Computed values

When an O atom (bonded to 2 In and 1 Zn at 1.97 to 2.10 Å) in In-Ga-Zn oxide (amorphous, 2:1:3 metal atomic ratio) (defect-free, quenched sample 2) is calculated with HSE06 on r2SCAN geometries (remark: such values missed their lab check; a learned potential made the glass), the electric quadrupole coupling constant C_Q of the O-17 nucleus is -4.63 MHz.
We ran PBEsol on r2SCAN geometries on Rh-site Ru at the energy barrier top for 1/6[112̄] shear on (111) in Rh [Fm3̄m] (remark: not checked against measurements) and found that its segregation energy at the site closest to the fault plane (negative = bound) is 0.067 eV and its segregation energy at the lowest-energy site near the fault (negative = bound) is -0.040 eV.